{"formula": "zinc carbodiimide", "sg": "C2, monoclinic", "case": "Se at the N position (SeN), substituted fraction x = 1/16", "xc": "PBEsol", "total spin magnetic moment of the cell [μ_B]": 1, "largest on-site spin moment [μ_B]": 0.155}